First-principles data

At the r2SCAN level, TaNbV2O10 (Pm) (+3.38% shear strain between [010] and [100]) (remark: doubtful) shows an average electron effective mass of 2.70 m₀.